[HSE06 ΔSCF on r2SCAN+rVV10 geometries] amorphous SiO2 bearing 4.1 silicon-bound CH3 groups per square nanometer, C atom (in C2H4O; bonded to H, O and C, and to C of the surface) of reacted MeCHO (turned into C3H7O (with CH3 from the slab, on Si)), surface coverage 0.69 nm⁻² (remark: not checked against measurements; one small patch, and a learned potential made the glass; other products may be lower): core-level C 1s binding-energy shift (relative to C bonded to H, O and C in gaseous MeCHO) = -2.86 eV